{"formula": "CaCoNiP₂", "sg": "I4̄m2, No. 119", "case": "(100) surface plane, d_slab = 7.7 Å", "xc": "PW91", "calculated band gap Eg [eV]": 0.0}